alpha-quartz silica, K_i, lowest-energy configuration for each charge state | DFT-HSE06 (remark: a doubtful state; depends on the cell's size; not checked against measurements) | pressure derivative of the (+1/-1) level position above the valence-band maximum: 88 meV/GPa | pressure coefficient of E_C − ε(+1/-1): 17 meV/GPa
rhombohedral LaAlO3 (R-3c), vacancy of La next to a vacancy of O, in its lowest form at each charge | DD-r2SCAN (remark: rough, as the host's stress is far from linear; not checked against measurements) | pressure derivative of the (0/-1) level position above the valence-band maximum: -3 meV/GPa | pressure coefficient of E_C − ε(0/-1): -5 meV/GPa
HfZrO4 (Pc), vacancy of Zr, an ordered alloy, in its lowest form at each charge | DFT-HSE06 (remark: an unsure charge correction; not checked against measurements) | pressure derivative of the (-2/-4) level position above the valence-band maximum: 15 meV/GPa | pressure coefficient of E_C − ε(-2/-4): -4 meV/GPa
c-indium oxide, V_In, lowest-energy configuration for each charge state | DFT-HSE06 (remark: an unsure charge correction; its two charges lie on unlike sites or axes; not checked against measurements) | pressure derivative of the (0/-3) level position above the valence-band maximum: 14 meV/GPa | pressure coefficient of E_C − ε(0/-3): 23 meV/GPa
β-gallium oxide (C2/m), N_O–V_Ga center, lowest-energy configuration for each charge state | DFT-HSE06 (remark: an unsure charge correction; its two charges lie on unlike sites or axes; not checked against measurements) | pressure derivative of the (+4/+3) level position above the valence-band maximum: -31 meV/GPa | pressure coefficient of E_C − ε(+4/+3): 77 meV/GPa
monoclinic HfO2 (P21/c), C on O's site next to F on O's site, in its lowest form at each charge | DFT-HSE06 (remark: the pair may not be bound; an unsure charge correction; not checked against measurements) | pressure derivative of the (+4/+2) level position above the valence-band maximum: 2 meV/GPa | pressure coefficient of E_C − ε(+4/+2): -2 meV/GPa